Calculated properties

DFT (LDA) run on B4SbAs2P [P-42m] finished: direction-averaged hole mass mh (harmonic mean) = 0.254 m_e